Compound & Case & Theory & Result \\
\hline
single Fe atom on unsupported 1H-phase WS$_{2}$ monolayer with one W atom removed & adsorption configuration, supercell of 80 atoms excluding the adatom & r2SCAN+rVV10 & highest occupied level relative to vacuum on the atom side -5.55 eV; ε$_{LUMO}$ relative to E$_{vac}$ on the atom's side -4.99 eV \\
free-standing monolayer h-BN with a single B vacancy, at 4% biaxial tension & in a periodic sheet of 71 atoms & HSE06+rVV10 on r2SCAN+rVV10 geometries & HOMO energy relative to the vacuum level -6.73 eV; energy of the lowest unoccupied state referenced to the vacuum level -4.40 eV \\
isolated Mo atom on a suspended pristine GaSe monolayer & adsorption configuration, supercell of 64 atoms excluding the adatom & r2SCAN+rVV10 & highest occupied level relative to vacuum on the atom side -4.29 eV; ε$_{LUMO}$ relative to E$_{vac}$ on the atom's side -3.47 eV \\
single Ir adatom on freestanding 1H-MoS$_{2}$ monolayer with a vertical O_S + O_S substitutional pair & adsorption configuration, supercell of 81 atoms excluding the adatom & HSE06+rVV10 on r2SCAN+rVV10 geometries & highest occupied level relative to vacuum on the atom side -5.87 eV; ε$_{LUMO}$ relative to E$_{vac}$ on the atom's side -4.49 eV \\
lone W atom on a substrate-free pristine 1T-PtS$_{2}$ single layer & adsorption configuration, supercell of 48 atoms excluding the adatom & HSE06+rVV10 on r2SCAN+rVV10 geometries & highest occupied level relative to vacuum on the atom side -5.61 eV; ε$_{LUMO}$ relative to E$_{vac}$ on the atom's side -4.84 eV \\
single Ru atom on unsupported 1H-phase MoTe$_{2}$ monolayer with one Mo atom removed & adsorption configuration, supercell of 62 atoms excluding the adatom & HSE06+rVV10 on r2SCAN+rVV10 geometries & highest occupied level relative to vacuum on the atom side -5.07 eV; ε$_{LUMO}$ relative to E$_{vac}$ on the atom's side -3.99 eV \\
isolated Bi atom on a suspended pristine InSe monolayer & adsorption configuration, supercell of 64 atoms excluding the adatom & HSE06+rVV10 on r2SCAN+rVV10 geometries & highest occupied level relative to vacuum on the atom side -5.47 eV; ε$_{LUMO}$ relative to E$_{vac}$ on the atom's side -4.09 eV \\
single Pt atom on freestanding 1H-MoTe$_{2}$ monolayer with an Te divacancy formed by removing the top and bottom Te atoms of one column & adsorption configuration, supercell of 61 atoms excluding the adatom & r2SCAN+rVV10 & highest occupied level relative to vacuum on the atom side -5.02 eV; ε$_{LUMO}$ relative to E$_{vac}$ on the atom's side -3.96 eV \\
one Na atom on free-standing monolayer 1H-WS2 with a vacancy of one W and all its six S neighbours & where it lands, in a periodic sheet of 74 atoms & HSE06+rVV10 on r2SCAN+rVV10 geometries & highest occupied level relative to vacuum on the atom side -5.75 eV; ε$_{LUMO}$ relative to E$_{vac}$ on the atom's side -5.01 eV \\
single Co atom on freestanding 1H-MoTe$_{2}$ monolayer with an Te divacancy formed by removing the top and bottom Te atoms of one column & adsorption configuration, supercell of 61 atoms excluding the adatom & r2SCAN+rVV10 & highest occupied level relative to vacuum on the atom side -4.61 eV; ε$_{LUMO}$ relative to E$_{vac}$ on the atom's side -4.02 eV \\
one Ga atom adsorbed on free-standing monolayer h-BN with a six-atom (one-ring) hole whose 6 rim atoms are each capped by one H & adsorption configuration, supercell of 72 atoms excluding the adatom & HSE06+rVV10 on r2SCAN+rVV10 geometries & highest occupied level relative to vacuum on the atom side -3.76 eV; ε$_{LUMO}$ relative to E$_{vac}$ on the atom's side -2.06 eV \\
single Cr atom on unsupported 1H-phase MoS$_{2}$ monolayer with one Mo atom removed & adsorption configuration, supercell of 80 atoms excluding the adatom & r2SCAN+rVV10 & highest occupied level relative to vacuum on the atom side -6.12 eV; ε$_{LUMO}$ relative to E$_{vac}$ on the atom's side -4.80 eV \\